Relaxed structures from a DFT study of interstitial F at the Ga core of the Lomer edge dislocation in GaAs (F-43m)

They can include metastable forms and reference structures, such as a clean host or a free molecule. Learned potentials proposed many of the starting structures, and made any amorphous part.

The defect in the dipole's cell (As280FGa280, charge -1), relaxed in r2SCAN:
561
Lattice="19.9079 -20.1493 -2.0116 19.9108 20.1493 1.9971 0 0 16.0337" pbc="T T T"
Ga 19.914 -18.005 -0.01
As 21.993 -16.556 -0.011
As 18.064 -16.49 -0.007
Ga 24.42 -12.281 -0.011
Ga 20.442 -12.239 -0.007
Ga 16.542 -12.14 -0.008
Ga 12.627 -11.981 -0.005
As 26.493 -10.881 -0.012
As 18.529 -10.75 -0.008
As 22.453 -10.803 -0.008
As 10.613 -10.673 -0.004
As 14.634 -10.677 -0.006
Ga 8.63 -6.675 -0.003
Ga 12.6 -6.676 -0.005
Ga 16.509 -6.568 -0.008
Ga 20.389 -6.482 -0.009
Ga 24.4 -6.466 -0.01
Ga 28.49 -6.391 -0.011
Ga 32.562 -6.393 -0.012
As 10.615 -5.364 -0.005
As 6.727 -5.22 -0.002
As 14.511 -5.231 -0.007
As 18.374 -5.051 -0.01
As 22.336 -5.031 -0.01
As 26.376 -4.98 -0.008
As 34.676 -4.98 -0.015
As 30.527 -4.876 -0.012
Ga 11.848 -1.254 0.005
Ga 9.407 -1.224 0.006
Ga 15.774 -0.89 -0.036
Ga 5.521 -0.834 -0.007
Ga 19.736 -0.755 -0.01
Ga 1.516 -0.746 -0.002
Ga 23.758 -0.703 -0.007
Ga 37.303 -0.699 -0.017
Ga 27.804 -0.629 -0.011
Ga 33.248 -0.627 -0.012
As 19.536 -19.405 1.996
Ga 18.292 -15.083 1.998
Ga 22.234 -15.141 1.997
As 20.323 -13.655 1.999
As 24.314 -13.725 1.999
As 16.469 -13.515 1.997
Ga 18.535 -9.359 1.997
Ga 22.466 -9.36 1.998
Ga 26.502 -9.394 1.996
Ga 30.523 -9.398 1.997
Ga 10.614 -9.332 2
Ga 14.627 -9.333 1.999
As 8.604 -8.015 2.001
As 12.623 -8.016 1.999
As 16.581 -7.934 1.998
As 20.479 -7.902 1.997
As 24.473 -7.926 1.996
As 28.507 -7.888 1.994
Ga 10.618 -4.035 2
Ga 6.843 -3.858 2.001
Ga 14.408 -3.875 1.999
Ga 18.199 -3.646 1.998
Ga 22.159 -3.601 1.995
Ga 26.248 -3.521 1.997
Ga 34.808 -3.518 1.99
Ga 30.528 -3.373 1.993
As 8.798 -2.509 2
As 12.454 -2.531 2
As 5.108 -2.22 2.002
As 16.151 -2.246 1.998
As 20.077 -2.158 1.996
As 24.082 -2.123 1.998
As 36.977 -2.12 1.988
As 28.231 -2.014 1.993
As 32.823 -2.013 1.992
Ga 13.584 1.635 1.999
Ga 7.94 1.891 2.001
Ga 3.971 2.091 2.004
Ga 17.281 2.079 1.996
Ga 21.235 2.139 1.998
Ga 25.124 2.213 1.995
Ga 35.929 2.213 1.991
F 11.573 2.257 2.004
Ga 28.794 2.671 1.996
Ga 32.257 2.672 1.99
As 10.09 3.45 2
As 6.114 3.509 2.002
As 15.119 3.494 1.998
As 19.155 3.589 1.999
As 23.078 3.66 1.995
As 26.775 3.932 1.996
As 34.277 3.932 1.99
As 30.525 4.272 1.993
Ga 12.622 7.728 2
Ga 8.584 7.752 2
Ga 16.706 7.863 2
Ga 20.692 7.912 1.996
Ga 24.594 8.01 1.996
Ga 28.509 8.169 1.994
As 10.611 9.244 2
As 14.628 9.253 2.001
As 18.678 9.343 1.997
As 22.607 9.4 1.997
As 26.502 9.473 1.995
Ga 24.639 13.59 1.995
Ga 16.744 13.683 1.998
Ga 20.759 13.675 1.997
As 18.809 15.121 1.998
As 22.777 15.111 1.995
Ga 19.934 -18.003 3.999
As 22.029 -16.564 3.999
As 18.077 -16.492 4.002
Ga 24.422 -12.279 4.006
Ga 20.443 -12.238 4.004
Ga 16.542 -12.14 4.002
Ga 12.628 -11.981 4.004
As 26.492 -10.877 4.005
As 18.529 -10.75 4.002
As 22.453 -10.802 4.004
As 10.613 -10.673 4.005
As 14.635 -10.677 4.003
Ga 8.63 -6.675 4.005
Ga 12.6 -6.676 4.004
Ga 16.509 -6.568 4.004
Ga 20.389 -6.482 4.002
Ga 24.401 -6.466 4.001
Ga 28.491 -6.391 4
Ga 32.563 -6.393 3.998
As 10.615 -5.364 4.006
As 6.727 -5.22 4.005
As 14.511 -5.231 4.005
As 18.374 -5.051 4.005
As 22.336 -5.031 4.001
As 26.377 -4.98 4.002
As 34.677 -4.979 3.994
As 30.527 -4.877 3.998
Ga 11.848 -1.253 3.995
Ga 9.407 -1.224 3.994
Ga 15.774 -0.89 4.033
Ga 5.522 -0.834 4.011
Ga 19.735 -0.754 4.002
Ga 1.516 -0.746 4.01
Ga 23.758 -0.703 4.003
Ga 37.303 -0.699 3.993
Ga 27.804 -0.629 3.998
Ga 33.248 -0.627 3.997
As 7.718 0.515 4.019
As 3.653 0.69 4.012
As 17.601 0.679 4.006
As 21.617 0.741 4.005
As 25.625 0.838 3.999
As 35.432 0.838 3.996
As 29.283 1.334 4
As 31.77 1.336 3.994
Ga 6.352 4.921 4.026
Ga 14.841 4.907 4.024
Ga 18.894 5.006 4.006
Ga 22.841 5.067 4
Ga 26.679 5.302 4
Ga 34.367 5.302 3.995
Ga 30.523 5.57 3.997
As 12.649 6.214 4.003
As 8.517 6.262 4.023
As 16.799 6.409 4.005
As 20.807 6.493 4.001
As 24.665 6.635 4.001
As 28.515 6.836 3.998
As 32.531 6.836 3.997
Ga 14.633 10.746 4.006
Ga 18.673 10.789 4.001
Ga 22.606 10.794 4.001
Ga 26.512 10.817 3.999
As 16.664 12.22 4.002
As 24.561 12.221 3.999
As 12.633 12.258 4.005
As 20.662 12.25 4.001
Ga 22.965 16.522 4
Ga 18.994 16.553 4.002
As 21.079 18 4.001
As 13.596 0.427 4.079
Ga 10.551 4.752 4.128
As 19.544 -19.403 6.004
Ga 18.299 -15.083 6.006
Ga 22.251 -15.141 6.003
As 20.333 -13.659 6.006
As 24.339 -13.739 6.003
As 16.474 -13.516 6.005
Ga 18.535 -9.359 6.007
Ga 22.467 -9.359 6.008
Ga 26.503 -9.393 6.01
Ga 10.613 -9.332 6.009
Ga 14.626 -9.333 6.008
As 8.605 -8.014 6.01
As 12.623 -8.016 6.009
As 16.58 -7.935 6.008
As 20.478 -7.902 6.008
As 24.473 -7.924 6.007
As 28.509 -7.889 6.003
Ga 10.614 -4.029 6.008
Ga 6.846 -3.856 6.006
Ga 14.393 -3.871 6.009
Ga 18.198 -3.648 6.016
Ga 22.155 -3.598 6.004
Ga 26.246 -3.519 6.006
Ga 34.809 -3.518 5.998
Ga 30.528 -3.371 6.002
As 8.795 -2.501 6
As 12.444 -2.519 6.01
As 16.148 -2.253 6.036
As 5.109 -2.22 6.015
As 20.072 -2.155 6.008
As 24.079 -2.122 6.008
As 36.978 -2.119 5.997
As 28.229 -2.014 6.002
As 32.824 -2.013 6.001
Ga 8.155 1.914 6.012
Ga 13.098 1.912 6.015
Ga 4.032 2.096 6.014
Ga 17.211 2.088 6.006
Ga 21.211 2.143 6.007
Ga 25.115 2.213 6.003
Ga 35.936 2.214 6
Ga 28.791 2.671 6.005
Ga 32.259 2.672 5.998
As 10.616 3.092 6.005
As 6.22 3.469 6.016
As 15.021 3.466 6.016
As 19.114 3.583 6.009
As 23.064 3.658 6.004
As 26.77 3.931 6.004
As 34.28 3.931 5.999
As 30.525 4.271 6.001
Ga 12.633 7.722 6.017
Ga 8.58 7.752 6.039
Ga 16.71 7.863 6.011
Ga 20.694 7.913 6.006
Ga 24.594 8.01 6.005
Ga 28.509 8.169 6.003
As 10.615 9.24 6.011
As 14.632 9.254 6.01
As 18.68 9.344 6.005
As 22.608 9.401 6.005
As 26.502 9.473 6.004
Ga 24.639 13.59 6.003
Ga 16.744 13.683 6.007
Ga 20.76 13.675 6.005
As 18.81 15.121 6.007
As 22.777 15.111 6.004
Ga 19.94 -18.002 8.007
As 22.037 -16.564 8.006
As 18.08 -16.492 8.01
Ga 24.432 -12.285 8.006
Ga 20.447 -12.24 8.01
Ga 16.544 -12.141 8.009
Ga 12.628 -11.982 8.012
As 26.51 -10.894 8.005
As 18.532 -10.753 8.009
As 22.46 -10.808 8.009
As 10.613 -10.674 8.013
As 14.635 -10.678 8.011
Ga 8.63 -6.673 8.014
Ga 12.596 -6.674 8.012
Ga 16.503 -6.566 8.012
Ga 20.388 -6.481 8.013
Ga 24.397 -6.461 8.008
Ga 28.491 -6.39 8.007
Ga 32.564 -6.392 8.006
As 10.613 -5.359 8.014
As 6.727 -5.217 8.012
As 14.506 -5.229 8.014
As 18.371 -5.052 8.019
As 22.333 -5.028 8.009
As 26.376 -4.979 8.01
As 34.677 -4.979 8.002
As 30.528 -4.876 8.006
Ga 9.399 -1.234 8.011
Ga 11.834 -1.24 8.011
Ga 5.541 -0.822 8.015
Ga 15.697 -0.828 8.015
Ga 1.526 -0.742 8.017
Ga 19.712 -0.746 8.009
Ga 23.748 -0.7 8.011
Ga 37.307 -0.698 8.001
Ga 27.8 -0.628 8.006
Ga 33.25 -0.626 8.005
As 7.745 0.529 8.014
As 13.489 0.522 8.016
As 3.668 0.695 8.019
As 17.567 0.691 8.012
As 21.6 0.744 8.012
As 25.617 0.838 8.007
As 35.436 0.839 8.004
As 29.281 1.334 8.009
As 31.769 1.335 8.003
Ga 10.62 4.633 8.016
Ga 6.396 4.916 8.019
Ga 14.836 4.915 8.018
Ga 18.89 5.008 8.013
Ga 22.84 5.067 8.008
Ga 26.678 5.302 8.008
Ga 34.37 5.302 8.003
Ga 30.524 5.57 8.005
As 8.58 6.209 8.014
As 12.652 6.207 8.013
As 16.801 6.408 8.014
As 20.806 6.492 8.009
As 24.664 6.634 8.009
As 28.515 6.835 8.006
As 32.533 6.835 8.005
Ga 10.618 10.748 8.017
Ga 14.635 10.746 8.015
Ga 18.674 10.79 8.01
Ga 22.607 10.795 8.01
Ga 26.512 10.818 8.008
As 16.666 12.221 8.011
As 24.562 12.221 8.008
As 12.635 12.258 8.014
As 20.664 12.251 8.01
Ga 22.966 16.522 8.01
Ga 18.994 16.553 8.011
As 21.08 18.001 8.012
As 19.544 -19.403 10.011
Ga 18.299 -15.083 10.014
Ga 22.251 -15.141 10.009
As 20.333 -13.659 10.013
As 24.34 -13.739 10.008
As 16.474 -13.517 10.013
Ga 18.534 -9.36 10.012
Ga 22.468 -9.362 10.01
Ga 26.503 -9.393 10
Ga 10.612 -9.332 10.017
Ga 14.625 -9.333 10.015
As 8.604 -8.015 10.018
As 12.621 -8.016 10.016
As 16.578 -7.935 10.014
As 20.48 -7.906 10.012
As 24.473 -7.925 10.008
As 28.509 -7.89 10.008
Ga 10.615 -4.026 10.017
Ga 6.842 -3.859 10.018
Ga 14.39 -3.866 10.016
Ga 18.178 -3.629 10.014
Ga 22.149 -3.596 10.012
Ga 26.244 -3.519 10.013
Ga 34.81 -3.518 10.006
Ga 30.527 -3.372 10.01
As 8.79 -2.506 10.017
As 12.444 -2.512 10.017
As 5.114 -2.215 10.019
As 16.12 -2.223 10.015
As 20.062 -2.15 10.013
As 24.074 -2.121 10.015
As 36.979 -2.119 10.005
As 28.227 -2.013 10.01
As 32.824 -2.013 10.009
Ga 8.175 1.912 10.018
Ga 13.054 1.911 10.016
Ga 4.045 2.101 10.02
Ga 17.189 2.099 10.013
Ga 21.203 2.145 10.015
Ga 25.112 2.214 10.011
Ga 35.939 2.214 10.008
Ga 28.79 2.671 10.013
Ga 32.259 2.672 10.006
As 10.615 3.099 10.016
As 6.235 3.469 10.019
As 14.997 3.464 10.015
As 19.105 3.583 10.016
As 23.06 3.658 10.012
As 26.768 3.931 10.013
As 34.281 3.931 10.007
As 30.524 4.271 10.01
Ga 8.601 7.717 10.018
Ga 12.633 7.718 10.017
Ga 16.711 7.863 10.016
Ga 20.694 7.912 10.013
Ga 24.594 8.01 10.013
Ga 28.509 8.168 10.011
As 10.617 9.235 10.017
As 14.633 9.252 10.018
As 18.681 9.344 10.013
As 22.609 9.401 10.014
As 26.502 9.473 10.012
Ga 24.641 13.592 10.011
Ga 16.745 13.683 10.016
Ga 20.76 13.675 10.014
As 18.81 15.121 10.015
As 22.778 15.111 10.014
Ga 19.934 -18.003 12.015
As 22.029 -16.564 12.013
As 18.077 -16.492 12.018
Ga 24.422 -12.28 12.006
Ga 20.443 -12.239 12.016
Ga 16.542 -12.141 12.017
Ga 12.627 -11.981 12.02
As 26.494 -10.878 12.004
As 18.529 -10.751 12.016
As 22.454 -10.803 12.015
As 10.612 -10.673 12.021
As 14.634 -10.678 12.019
Ga 8.63 -6.673 12.021
Ga 12.596 -6.675 12.019
Ga 16.504 -6.567 12.018
Ga 20.388 -6.482 12.013
Ga 24.399 -6.465 12.013
Ga 28.49 -6.391 12.012
Ga 32.563 -6.393 12.012
As 10.613 -5.36 12.02
As 6.727 -5.217 12.024
As 14.506 -5.229 12.018
As 18.372 -5.052 12.01
As 22.334 -5.03 12.014
As 26.376 -4.98 12.017
As 34.677 -4.98 12.01
As 30.527 -4.877 12.013
Ga 9.398 -1.234 12.023
Ga 11.833 -1.24 12.022
Ga 5.541 -0.822 12.022
Ga 15.697 -0.828 12.015
Ga 1.526 -0.742 12.024
Ga 19.712 -0.746 12.017
Ga 23.748 -0.7 12.019
Ga 37.307 -0.698 12.009
Ga 27.801 -0.628 12.014
Ga 33.249 -0.626 12.013
As 7.744 0.529 12.021
As 13.489 0.521 12.016
As 3.668 0.695 12.023
As 17.567 0.691 12.014
As 21.6 0.744 12.019
As 25.618 0.838 12.015
As 35.435 0.838 12.012
As 29.281 1.334 12.017
As 31.769 1.336 12.011
Ga 10.62 4.632 12.017
Ga 6.396 4.916 12.018
Ga 14.836 4.915 12.012
Ga 18.89 5.008 12.019
Ga 22.84 5.067 12.016
Ga 26.678 5.302 12.017
Ga 34.37 5.302 12.011
Ga 30.524 5.57 12.014
As 8.58 6.209 12.021
As 12.652 6.207 12.02
As 16.801 6.408 12.02
As 20.806 6.492 12.017
As 24.664 6.634 12.017
As 28.515 6.835 12.015
As 32.533 6.835 12.013
Ga 10.618 10.747 12.018
Ga 14.635 10.745 12.02
Ga 18.674 10.79 12.018
Ga 22.608 10.796 12.017
Ga 26.512 10.818 12.015
As 16.665 12.22 12.019
As 24.563 12.223 12.016
As 12.635 12.257 12.021
As 20.663 12.251 12.018
Ga 22.969 16.526 12.017
Ga 18.996 16.554 12.019
As 21.083 18.003 12.018
As 19.536 -19.405 14.018
Ga 18.292 -15.083 14.022
Ga 22.234 -15.141 14.016
As 20.323 -13.655 14.021
As 24.315 -13.726 14.013
As 16.469 -13.515 14.021
Ga 18.535 -9.36 14.02
Ga 22.466 -9.361 14.019
Ga 26.502 -9.394 14.013
Ga 30.523 -9.398 14.014
Ga 10.613 -9.332 14.025
Ga 14.626 -9.333 14.023
As 8.604 -8.015 14.025
As 12.623 -8.016 14.023
As 16.58 -7.935 14.022
As 20.478 -7.902 14.019
As 24.472 -7.926 14.018
As 28.507 -7.888 14.017
Ga 10.613 -4.029 14.025
Ga 6.845 -3.856 14.03
Ga 14.393 -3.871 14.023
Ga 18.198 -3.648 14.012
Ga 22.156 -3.6 14.018
Ga 26.246 -3.52 14.021
Ga 34.809 -3.518 14.014
Ga 30.527 -3.372 14.017
As 8.795 -2.501 14.033
As 12.444 -2.519 14.024
As 16.147 -2.253 13.994
As 5.109 -2.22 14.022
As 20.072 -2.156 14.017
As 24.079 -2.123 14.022
As 36.978 -2.119 14.012
As 28.229 -2.014 14.018
As 32.823 -2.013 14.017
Ga 8.155 1.914 14.024
Ga 13.098 1.912 14.017
Ga 4.031 2.096 14.027
Ga 17.211 2.088 14.02
Ga 21.211 2.143 14.023
Ga 25.116 2.213 14.02
Ga 35.936 2.214 14.016
Ga 28.791 2.671 14.022
Ga 32.259 2.672 14.015
As 10.616 3.092 14.028
As 6.22 3.469 14.021
As 15.021 3.466 14.014
As 19.114 3.583 14.023
As 23.064 3.658 14.02
As 26.77 3.932 14.021
As 34.28 3.931 14.015
As 30.525 4.271 14.018
Ga 12.633 7.722 14.016
Ga 8.581 7.751 13.996
Ga 16.71 7.863 14.022
Ga 20.694 7.913 14.02
Ga 24.594 8.01 14.021
Ga 28.509 8.169 14.019
As 10.615 9.239 14.023
As 14.632 9.254 14.026
As 18.68 9.344 14.022
As 22.608 9.401 14.021
As 26.502 9.473 14.019
Ga 24.641 13.591 14.021
Ga 16.744 13.683 14.023
Ga 20.76 13.675 14.022
As 18.81 15.121 14.023
As 22.777 15.111 14.019
Ga 10.553 4.751 15.905
As 13.595 0.428 15.953
As 7.718 0.515 16.017
As 3.653 0.69 16.029
As 17.601 0.679 16.019
As 21.617 0.741 16.026
As 25.625 0.837 16.023
As 35.432 0.838 16.02
As 29.282 1.334 16.025
As 31.769 1.336 16.019
Ga 6.352 4.92 16.012
Ga 14.841 4.907 16.006
Ga 18.894 5.006 16.026
Ga 22.842 5.066 16.024
Ga 26.679 5.302 16.025
Ga 34.367 5.302 16.02
Ga 30.523 5.57 16.022
As 12.649 6.214 16.029
As 8.517 6.26 16.013
As 16.799 6.409 16.029
As 20.807 6.493 16.024
As 24.665 6.635 16.025
As 28.515 6.836 16.023
As 32.531 6.836 16.021
Ga 14.633 10.746 16.029
Ga 18.673 10.789 16.026
Ga 22.606 10.794 16.026
Ga 26.512 10.818 16.024
As 16.664 12.22 16.028
As 24.561 12.221 16.025
As 12.633 12.258 16.029
As 20.663 12.25 16.026
Ga 22.965 16.522 16.023
Ga 18.994 16.553 16.027
As 21.08 18.001 16.024
